Simulation summary

1. fluorite CaF₂, yttrium atom occupying a calcium lattice site (YCa): DFT-HSE06 shortest Y–F bond length, q = 0 2.30 Å, off-center distance of the Y dopant, charge state 0 0.14 Å